Calculated properties

- lone Ni adatom at a step of Rh(100) whose edge runs along a close-packed row: transition-state theory on PBEsol (remark: the same calculation in r2SCAN+rVV10 missed its lab check on barriers; the prefactor is assumed, and may be tenfold off) push-out rate per path for descending the step at 25 °C 1.9e-07 s⁻¹, push-out rate per path for descending the step at 100 °C 0.0014 s⁻¹, push-out rate per path for descending the step at 250 °C 36 s⁻¹, push-out rate per path for descending the step at 400 °C 10000 s⁻¹
- lone Ag adatom at a step of Au(100) whose edge runs along a close-packed row: transition-state theory on PBEsol with r2SCAN+rVV10's prefactor (remark: the same calculation in r2SCAN+rVV10 missed its lab check on barriers; the prefactor is assumed, and may be tenfold off) push-out rate per path for descending the step at 25 °C 15 s⁻¹, push-out rate per path for descending the step at 100 °C 2700 s⁻¹, push-out rate per path for descending the step at 250 °C 1e+06 s⁻¹, push-out rate per path for descending the step at 400 °C 2.8e+07 s⁻¹
- single Cr atom adsorbed at an A-type, square-microfaceted step of Pt(111): transition-state theory on RPBE with PBEsol's prefactor (remark: the same calculation in r2SCAN+rVV10 missed its lab check on barriers; the prefactor is assumed, and may be tenfold off) push-out rate per path for descending the step at 25 °C 8.1e+08 s⁻¹, push-out rate per path for descending the step at 100 °C 4.1e+09 s⁻¹, push-out rate per path for descending the step at 250 °C 2.6e+10 s⁻¹, push-out rate per path for descending the step at 400 °C 7.3e+10 s⁻¹
- one adsorbed chromium atom at a step with a triangular microfacet (B type) on the (111) surface of palladium: transition-state theory on RPBE with PBEsol's prefactor (remark: the same calculation in r2SCAN+rVV10 missed its lab check on barriers; the adatom is metastable, as it's lower once it enters or rearranges the surface; the slab's magnetism may be an artefact; the prefactor is assumed, and may be tenfold off) push-out rate per path for descending the step at 25 °C 9.9e+09 s⁻¹, push-out rate per path for descending the step at 100 °C 2.9e+10 s⁻¹, push-out rate per path for descending the step at 250 °C 1e+11 s⁻¹
- single Hf atom adsorbed at an A-type, square-microfaceted step of Ag(111): transition-state theory on RPBE with r2SCAN+rVV10's prefactor (remark: the same calculation in r2SCAN+rVV10 missed its lab check on barriers; the adatom is metastable, as it's lower once it enters or rearranges the surface; the prefactor is assumed, and may be tenfold off) push-out rate per path for descending the step at 25 °C 5.5e+09 s⁻¹, push-out rate per path for descending the step at 100 °C 1.7e+10 s⁻¹, push-out rate per path for descending the step at 250 °C 5.9e+10 s⁻¹
- a single Zr adatom at an A step (with a square microfacet) of Ni(111): transition-state theory on RPBE (remark: the same calculation in r2SCAN+rVV10 missed its lab check on barriers; the prefactor is assumed, and may be tenfold off; only a scale, as the barrier is under 3 kT) push-out rate per path for descending the step at 400 °C 1.9e+11 s⁻¹
- one adsorbed niobium atom at a step with a triangular microfacet (B type) on the (111) surface of copper: transition-state theory on r2SCAN+rVV10 (remark: this method missed its lab check on barriers; the adatom is metastable, as it's lower once it enters or rearranges the surface; functionals disagree on its spin; the prefactor is assumed, and may be tenfold off; only a scale, as the barrier is under 3 kT) push-out rate per path for descending the step at 25 °C 4.6e+11 s⁻¹, push-out rate per path for descending the step at 100 °C 5.7e+11 s⁻¹, push-out rate per path for descending the step at 250 °C 7.2e+11 s⁻¹, push-out rate per path for descending the step at 400 °C 8.3e+11 s⁻¹